Crystal, Symmetry, Theory, CBM effective mass [m0]
C13H23ClO, P21, r²SCAN+rVV10, 2.10
Ba1 O12 Sc2 Se4, "P1̄, no. 2", r2SCAN, 3.00